Crystal, Space group, System, Method, Remark, Energy to form one repeat length of step edge [meV], Ledge energy per unit length [meV/Å]
hexagonal Co, No. 194, "ledge along [0001] on the (10-10)-oriented surface, one-layer step derived from non-reconstructed vicinal (3-1-20), 6.1 Å terraces capped by a narrowly spaced plane pair, energetically preferred edge termination at the PBEsol level, its lowest-coordination site being Co with 7 nearest neighbors", LDA on rescaled PBEsol geometries, the same calculation in r2SCAN+rVV10 missed its lab check, 708, 180.7